formula; symmetry; theory; result
orthorhombic Na2PtTe2; Cmc2_1, no. 36; DFT-PBEsol; minimum optical phonon frequency ω_min at the Γ point (imaginary modes negative) 16.40 cm-1
monoclinic Mn2TiS4; Cm, no. 8; PET-OMat-S (machine-learned potential); minimum optical phonon frequency ω_min at the Γ point (imaginary modes negative) 135.1 cm-1
Sc6Ru5Sn; Immm; PET-OMat-S (machine-learned potential); minimum optical phonon frequency ω_min at the Γ point (imaginary modes negative) 86.22 cm-1
trigonal HgZn2S3; P3m1, no. 156; DFT-PBEsol; minimum optical phonon frequency ω_min at the Γ point (imaginary modes negative) 32.38 cm-1
tetragonal V8Cr; I4/mmm, no. 139; DFT-PBEsol; minimum optical phonon frequency ω_min at the Γ point (imaginary modes negative) 161.0 cm-1
hexagonal ZrIrAs; P-62m, no. 189; DFT-PBEsol; minimum optical phonon frequency ω_min at the Γ point (imaginary modes negative) 55.93 cm-1
trigonal CsSrSbBr6; P312, no. 149; DFT-PBEsol; "minimum optical phonon frequency ω_min at the Γ point (imaginary modes negative) 11.43 cm-1; relative permittivity εr (electronic contribution, averaged over directions) 3.204; zero-frequency electronic refractive index (directional average) 1.790; birefringence n∥ − n⊥ relative to the optic axis -0.118"
hexagonal MgPd3Au3; P6_3/m, no. 176; PET-OMat-S (machine-learned potential); minimum optical phonon frequency ω_min at the Γ point (imaginary modes negative) 61.40 cm-1
tetragonal CaLa4Ag5; P4/mmm, no. 123; DFT-PBEsol; minimum optical phonon frequency ω_min at the Γ point (imaginary modes negative) 29.65 cm-1
TaMo8; I4/mmm; PET-MAD-S 1.6 (machine-learned potential); minimum optical phonon frequency ω_min at the Γ point (imaginary modes negative) 101.8 cm-1
NiHfAs2; Pnma; DFT-PBEsol; minimum optical phonon frequency ω_min at the Γ point (imaginary modes negative) 51.10 cm-1
rhombohedral Ti2Mo5; R-3m, no. 166; EAM (force field); minimum optical phonon frequency ω_min at the Γ point (imaginary modes negative) 152.9 cm-1
hexagonal TiMoAlC; P6_3mc, no. 186; DFT-PBEsol; minimum optical phonon frequency ω_min at the Γ point (imaginary modes negative) 88.39 cm-1
orthorhombic Sn2Si3C4Ge; Imm2, no. 44; DFT-PBEsol; minimum optical phonon frequency ω_min at the Γ point (imaginary modes negative) 43.25 cm-1
rhombohedral CoPt3Ni3; R3m, no. 160; EAM (force field); minimum optical phonon frequency ω_min at the Γ point (imaginary modes negative) 36.13 cm-1
orthorhombic Au5Ag2Al; Pbam, no. 55; EAM (force field); minimum optical phonon frequency ω_min at the Γ point (imaginary modes negative) 27.15 cm-1